Simulation summary

H interstitial in amorphous In-Ga-Zn-O (In:Ga:Zn = 1:2:1), averaged over 5 sites with the hydroxyl O coordinated by 1 In and 1 Ga by HSE06 hybrid DFT (remark: a learned potential made the glass; not checked against measurements) => lowest single-hop barrier (charge +1, the proton moves to another O) 0.88 eV
doubly H-occupied O vacancy in a-InGaZnO₄ (quench rate 270×10¹² K/s), averaged across sites by HSE06 (relaxed in HSE06) (remark: a learned potential made the glass; not checked against measurements) => lowest single-hop barrier (charge 0, H moves among the metals) 0.91 eV, lowest single-hop barrier (charge 0, from two H on metals to one H on metal and a hydroxyl) 1.33 eV
interstitial H in non-crystalline In-Ga oxide of metal ratio In:Ga = 1:2, averaged across sites by HISS (remark: a learned potential made the glass; not checked against measurements; in r2SCAN it would probably ionise first at some sites; a larger cell would probably lower r2SCAN's barrier at most sites) => lowest single-hop barrier (charge -1, from H on metal to a hydroxyl) 1.44 eV